{"formula": "trigonal Al2Ga4P3Sb3", "sg": "P3m1", "case": "In_Ga defect (site 4 of 4), 1 in 12", "xc": "DFT (LDA)", "remark": "doubtful: it includes the strain energy of another functional's geometry", "ΔE_sub [eV]": 0.0}
{"formula": "La6GeP2Te3", "sg": "P-1", "xc": "DFT (LDA)", "DOS within ~0.4 eV of E_F [states/eV per atom]": 0.347}